DFT results

Al1 Sb3 Sc2 (P6̄m2, no. 187) was studied in PW91, where its electronic density of states near the Fermi level (within about 0.2 eV) equals 0.316 states/eV per atom.
Ag1 Fe1 Ga4 Se8 (C2, no. 5) was studied in GGA-PBE, where its electronic density of states near the Fermi level (within about 0.4 eV) equals 0.359 states/eV per atom, its spin polarization near E_F equals -4.68 % and its largest single-site spin moment (m_max) equals 3.224 Bohr magnetons.
Within PET-OMAD-S (machine-learned potential), Ca2LiGe (F-43m) is found to have an elastic tensor component C11 of 25.40 GPa, an elastic tensor component C12 of 26.11 GPa and an elastic tensor component C44 of 2.58 GPa.
antifluorite Li₂Te (at 2 GPa) was studied in RPBE, where its hole effective mass m_h* harmonically averaged over directions equals 0.470 m₀.